{"formula": "otherwise adsorbate-free AlSb(110) surface", "case": "reaction Cl* + H* → HCl(g) (recombinative desorption) at two bonded surface atoms (Al-Cl and Sb-H), 1.61 nm² slab cell", "xc": "r2SCAN+rVV10", "remark": "not checked against measurements", "reaction energy including product desorption [eV]": 1.67, "pre-desorption reaction energy (to adsorbed products) [eV]": 1.30, "desorption energy of the gaseous product [eV]": 0.37}
{"formula": "decomposition of chemisorbed or physisorbed Ti(CH₃) to surface-bound Ti(CH₂) and H on Si/Ti-terminated Ti₅Si₃(0001)", "xc": "r2SCAN+rVV10//rev-vdW-DF2", "remark": "this method puts whole depositions too far uphill; run without spin, with rev-vdW-DF2's change with spin added; the program warned about an electronic state", "ΔE_rxn (species adsorbed separately) [eV]": -0.97}
{"formula": "BF(a) → B(a) + F(a) dissociation step on the Pt(111) facet", "xc": "RPBE//rev-vdW-DF2", "remark": "not checked against measurements", "ΔE_rxn (species adsorbed separately) [eV]": 2.82}
{"formula": "reaction Ni(dmap)* → Ni(CH3N(CH3)CH2C(CH3)O)* + H* on Al-terminated NiAl(100)", "case": "dmap: 1-dimethylamino-2-propoxide", "xc": "r2SCAN+rVV10//rev-vdW-DF2", "remark": "this method puts whole depositions too far uphill", "ΔE_rxn (species adsorbed separately) [eV]": 0.29}
{"formula": "CH₃CH₂CH₂* → CH₃CH₂CH* + H* on Rh(100)", "xc": "optB88-vdW//rev-vdW-DF2", "remark": "not checked against measurements", "ΔE_rxn (species adsorbed separately) [eV]": -0.24}
{"formula": "elementary step CH₃OH* → CH₃O* + H* on PF₃-covered Mo(110) with 3.6 preadsorbed PF₃ per nm²", "case": "simulation cell of 1.12 nm² in the surface plane", "xc": "optB88-vdW//rev-vdW-DF2", "remark": "not checked against measurements", "ΔE_rxn (species adsorbed separately) [eV]": -1.36}
{"formula": "reaction AlCpI2* → AlI2* + (Cp)* on Al-terminated D023-ZrAl3(110)", "xc": "rev-vdW-DF2", "remark": "this method puts whole depositions too far uphill", "ΔE_rxn (species adsorbed separately) [eV]": -0.10}
{"formula": "reaction HI* → H* + I* on Ru(0001) precovered with 2.9 tmm per nm²", "case": "1.02 nm² cell, tmm: trimethylenemethane", "xc": "rev-vdW-DF2", "remark": "not checked against measurements", "ΔE_rxn (species adsorbed separately) [eV]": -2.23}
{"formula": "Si₀.₅Ge₀.₅(100)-(2×1):H (one H per dimer atom)", "case": "etch step (*Si)SiH3 + *Ge-H → *Si-*Ge + SiH4(g) (SiH4 leaving, with a neighbour's H; once the site has reacted with 2 H2), 1.22 nm² cell, at the silicon atom that initially has bonds of 1.48, 1.49 and 1.49 Å to hydrogen and 2.35 Å to silicon and loses the 2.35 Å bond", "xc": "RPBE//r2SCAN+rVV10", "remark": "not checked against measurements; one random arrangement of the alloy; the atom is taken from another neighbour than the equation's", "reaction energy (to the separated products, at the best site found) [eV]": 0.50}
{"formula": "amorphous phase of SnO₂", "case": "reaction Sn-O + CH3OH → Sn-OCH3 + H-O of one molecule with one Sn-O bond, averaged over 3 representative bonds", "xc": "rev-vdW-DF2 on r2SCAN+rVV10 geometries", "remark": "the same calculation in r2SCAN+rVV10 missed its lab check on reaction energies; a learned potential made the glass; the search is unsure in glasses with a metal; many such bonds gave no path; at some sites the attacked bond doesn't fully break; at some sites it includes a lasting rearrangement of the glass", "product-state energy with the free molecule plus empty glass as the zero of energy (negative = more stable) [eV]": 3.33}
{"formula": "(101) surface of α-cristobalite SiO₂ with 4.9 Q³ silanols per nm²", "case": "reaction Sn-O-H* + SiH(NMe2)3 → Sn-O-SiH(NMe2)2* + HNMe2 (next cycle's ligand exchange; following O-H* + SnCl4 → O-SnCl3* + HCl and then O-SnCl3* + H2O → O-SnCl2(OH)* + HCl and then O-SnCl2(OH)* + H2O → O-SnCl(OH)2* + HCl and then O-SnCl(OH)2* + H2O → O-Sn(OH)3* + HCl; the grafted Sn is bonded to one O and one OH of the surface), periodic cell with a 1.63 nm² cross section", "xc": "rev-vdW-DF2//r2SCAN+rVV10", "remark": "not checked against measurements; the starting surface has a lower form", "reaction energy with reactants and products at infinite separation [eV]": -1.25, "energy of the separated products relative to the separated reactants for the best site identified [eV]": -1.33, "E(adsorbed products before desorption) − E(separated reactants) [eV]": -1.96, "desorption energy of the gas-phase product [eV]": 0.70}
{"formula": "amorphous phase of ZnSnO₃", "case": "reaction Sn-O + NH3 → Sn-NH2 + H-O of one molecule with one Sn-O bond, attack on Sn with 5 O ligands, at one bond of length 1.96 Å selected for a low TS, leaving O attached to 1 Sn and 2 Zn at 110° and 112° relative to the bond", "xc": "rev-vdW-DF2 on r2SCAN+rVV10 geometries", "remark": "the same calculation in r2SCAN+rVV10 missed its lab check on reaction energies; a learned potential made the glass; other bonds change too; the search is unsure in glasses with a metal; the attacked bond doesn't fully break; includes a lasting rearrangement of the glass", "product-state energy with the free molecule plus empty glass as the zero of energy (negative = more stable) [eV]": 0.60}
{"formula": "reaction TiCp2* → Ti(cyclo[CCHCHCHCH])(Cp)* + H* on Si-terminated C49-TiSi2(021) (axes a < c < b)", "xc": "rev-vdW-DF2", "remark": "this method puts whole depositions too far uphill; the surface itself rearranges", "ΔE_rxn (species adsorbed separately) [eV]": -1.11}
{"formula": "the reaction CH2CHCH2O* → CH2CHCHO* + H* on Ni(111)", "xc": "r2SCAN+rVV10//rev-vdW-DF2", "remark": "not checked against measurements", "ΔE_rxn (species adsorbed separately) [eV]": -0.29}
{"formula": "otherwise H-passivated Ge(110) surface", "case": "reaction SiH2CH3* + H* → SiH2* + CH4(g) (elimination from an adsorbed fragment; the group's CH3 leaves with the other site's H) at two bonded surface atoms (Ge-SiH2CH3 and Ge-H), 1.36 nm² slab cell", "xc": "rev-vdW-DF2//r2SCAN+rVV10", "remark": "not checked against measurements; other bonds change too", "reaction energy including product desorption [eV]": 0.95, "pre-desorption reaction energy (to adsorbed products) [eV]": 0.85, "desorption energy of the gaseous product [eV]": 0.10}
{"formula": "splitting of SiHCH₂CHCH₂* into CH₂CHCH₂* and SiH* on the (010) face of NiSi terminated by nickel and silicon (b the shortest axis, c the longest)", "xc": "rev-vdW-DF2", "remark": "not checked against measurements", "ΔE_rxn (species adsorbed separately) [eV]": 0.01}
{"formula": "Ir(chd)* → Ir* + chd* on Ir(100)", "case": "chd: 1,3-cyclohexadiene", "xc": "rev-vdW-DF2", "remark": "this method puts whole depositions too far uphill", "ΔE_rxn (species adsorbed separately) [eV]": -0.11}
{"formula": "cleavage of CHOH* into COH* and H* on Al/Cu-terminated η2-CuAl(001) (setting with b shortest and a longest)", "xc": "r2SCAN+rVV10//rev-vdW-DF2", "remark": "not checked against measurements", "ΔE_rxn (species adsorbed separately) [eV]": 0.99}
{"formula": "hydroxylated Al₂O₃(0001) of the α phase, with 15.3 bridging OH groups per nm²", "case": "reaction O-H* + O-Y(OH)2* → (O)2Y(OH)* + H2O (condensation; following O-H* + YCp3 → O-Y(C5H5)2* + CpH and then O-Y(C5H5)2* + H2O → O-Y(C5H5)(OH)* + CpH and then O-Y(C5H5)(OH)* + H2O → O-Y(OH)2* + CpH; the grafted Y is bonded to one O and two OH of the surface), periodic cell with a 1.37 nm² cross section", "xc": "RPBE//r2SCAN+rVV10", "remark": "not checked against measurements", "ΔE_rxn (to separated products) [eV]": 0.98, "reaction energy to the separated products, at the best site found [eV]": 0.81, "energy of reaction to the adsorbed products, without desorption [eV]": 0.63, "desorption energy of the gas-phase product [eV]": 0.35}
{"formula": "MgF₂ (110) surface", "case": "ligand transfer F* + Ga(CH3)3 → CH3* + GaF(CH3)2, which hands CH3 to a top Mg atom (originally bonded to 5 F), lateral cell area of 1.58 nm²", "xc": "rev-vdW-DF2//r2SCAN+rVV10", "remark": "not checked against measurements; the ligand ends on another atom", "ΔE (separated reactants → separated products) [eV]": 1.60}
{"formula": "*CH₂C → *CHC + *H on Ni₂Al₃(101̄1) (Al-terminated)", "xc": "rev-vdW-DF2", "remark": "not checked against measurements", "ΔE_rxn (species adsorbed separately) [eV]": 0.59}
{"formula": "the reaction AlH2(Me-amd)* → AlH2* + Me-amd* on Al/Ru-terminated RuAl(110)", "case": "Me-amd: N,N'-dimethylacetamidinate", "xc": "r2SCAN+rVV10//rev-vdW-DF2", "remark": "this method puts whole depositions too far uphill; the slab's lower magnetic state isn't used", "ΔE_rxn (species adsorbed separately) [eV]": 0.95}
{"formula": "Si(100)-(2×1):Br with one Br on each dimer atom", "case": "etch step (*Si)2SiBr2 + F(g) → (*Si)SiBr2F + *Si• (F• breaking the Si-Si back bond; once the site has reacted with 1 Br2), lateral cell area of 1.18 nm²", "xc": "r2SCAN+rVV10", "remark": "not checked against measurements; includes the strain of a crowded layer; one ligand starts as a bridge to another atom; other bonds change too", "best-site reaction energy, ΔE_r, with the separated reactants as the zero of energy [eV]": -4.76}
{"formula": "bare GaP(110) surface", "case": "etch step (*F)(*PF)GaF2 → the surface without it + GaF3(g) (GaF3 leaving; once the site has reacted with 3 F2), lateral cell area of 1.25 nm²", "xc": "rev-vdW-DF2//r2SCAN+rVV10", "remark": "not checked against measurements; it's only for a move to another site", "energy change of the surface reaction up to the adsorbed products, without desorption [eV]": -0.05}